First-principles data

Calculations on ordered BiSeI0.5Br0.5 (space group Pmn21) with GGA-PBEsol yield a heat of formation of -0.56 eV atom⁻¹.
Experiment gives NiAs (P63/mmc) a formation enthalpy of -72 kJ/mol, or -0.373 eV/atom (hexagonal, 298 K). Calculations on nickeline (NiAs) with r²SCAN yield a heat of formation of -0.31 eV atom⁻¹.
With LDA, we obtain for Nb3Au2 (space group I4/mmm) (remark: doubtful: it includes the strain energy of another functional's geometry) a heat of formation of -0.20 eV atom⁻¹.
Calculations on YInAl6O12 (space group P1) with r²SCAN yield a heat of formation of -3.09 eV atom⁻¹.
Calculations on an atomically thin sheet of NbSnPtSe2S4 with LDA (remark: doubtful: it includes the strain energy of another functional's geometry) yield a heat of formation of -0.53 eV atom⁻¹.
With PET-OMat-S (machine-learned potential), we obtain for Ga5AlAsSb5 (space group Cm) a heat of formation of -0.16 eV atom⁻¹.
In experiments on PbCl2 (Pnma), the formation enthalpy is -85.9 kcal/mol, or -1.24 eV/atom (single crystal, 298 K, emf). Calculations on PbCl2 (space group Fm-3m) with MACE-MPA-0 (machine-learned potential) yield a heat of formation of -1.29 eV atom⁻¹.
With rSCAN, we obtain for SnGe2SeTe2 (space group P3m1) (remark: doubtful: it includes the strain energy of another functional's geometry) a heat of formation of -0.16 eV atom⁻¹.
With LDA, we obtain for Ga3Se2S (space group Cm) (remark: doubtful: it includes the strain energy of another functional's geometry) a heat of formation of -0.62 eV atom⁻¹.
With GGA-PBEsol, we obtain for Ag4Pb2HfSnSe8 (space group C2) (remark: doubtful: it includes the strain energy of another functional's geometry) a heat of formation of -0.32 eV atom⁻¹.
With PET-OMat-S (machine-learned potential), we obtain for Ag3CuSn2 (space group Immm) a heat of formation of 0.04 eV atom⁻¹.
Calculations on SnGeSi10 (space group Cm) with PET-OMAD-S (machine-learned potential) yield a heat of formation of 0.04 eV atom⁻¹.
Calculations on CoNiPtSi6 (space group Imm2) with SevenNet-l3i5 (machine-learned potential) yield a heat of formation of -0.43 eV atom⁻¹.
Calculations on Cs4SnGeI7Cl5 (space group P1) with PW91 (remark: doubtful: it includes the strain energy of another functional's geometry) yield a heat of formation of -1.20 eV atom⁻¹.
Calculations on Ca2SnP2Cl2 (space group Pm) with GGA-PBEsol yield a heat of formation of -1.19 eV atom⁻¹.
Calculations on InGaNAs (space group P3m1) with r²SCAN yield a heat of formation of -0.23 eV atom⁻¹.
Calculations on HgPb3S4 (space group Pm-3m) with GGA-PBE (remark: doubtful: it includes the strain energy of another functional's geometry) yield a heat of formation of -0.38 eV atom⁻¹.
With GGA-PBE, we obtain for BaPbSr2Sn4O12 (space group P4/mmm) (remark: doubtful: it includes the strain energy of another functional's geometry) a heat of formation of -1.81 eV atom⁻¹.
With GGA-PBEsol, we obtain for YScO3 (space group Pnma) a heat of formation of -3.67 eV atom⁻¹.
With PET-OMAD-S (machine-learned potential), we obtain for an atomically thin sheet of ordered In0.5Ga0.5Se0.75S0.25 a heat of formation of -0.49 eV atom⁻¹.
Calculations on ScAlO3 (space group R32) with GGA-PBE yield a heat of formation of -3.20 eV atom⁻¹.
Calculations on MoCr2Si6 (space group C222) with MACE-MPA-0 (machine-learned potential) yield a heat of formation of -0.37 eV atom⁻¹.
With PET-OMat-S (machine-learned potential), we obtain for In7P5As2 (space group R3m) a heat of formation of -0.23 eV atom⁻¹.
Calculations on CdGeSe3 (space group R3m) with optB86b-vdW (remark: doubtful: it includes the strain energy of another functional's geometry) yield a heat of formation of -0.19 eV atom⁻¹.
With PBE+D3(BJ), we obtain for an atomically thin sheet of ordered HfSe0.75S1.25 (space group Cm) (1-layer) a heat of formation of -1.45 eV atom⁻¹.
Calculations on K2AgSbCl6 (space group Fm-3m) with r²SCAN yield a heat of formation of -1.42 eV atom⁻¹.
Calculations on MoSeTe (space group Pmn21) with r²SCAN (remark: doubtful: it includes the strain energy of another functional's geometry) yield a heat of formation of -0.46 eV atom⁻¹.
With GGA-PBE, we obtain for GeSi2N4 (space group Cc) (remark: doubtful) a heat of formation of -0.65 eV atom⁻¹.
Calculations on NbMoN2 (space group P-6m2) with GGA-PBE (remark: doubtful: it includes the strain energy of another functional's geometry) yield a heat of formation of -0.66 eV atom⁻¹.
Calculations on Hf3SiO8 (space group Cmmm) with GGA-PBE (remark: doubtful: it includes the strain energy of another functional's geometry) yield a heat of formation of -3.21 eV atom⁻¹.
With SevenNet-0 (machine-learned potential), we obtain for HfZrW4 (space group F-43m) a heat of formation of -0.28 eV atom⁻¹.
With PET-OMat-S (machine-learned potential), we obtain for NaLiGaH2 (space group I4mm) a heat of formation of -0.16 eV atom⁻¹.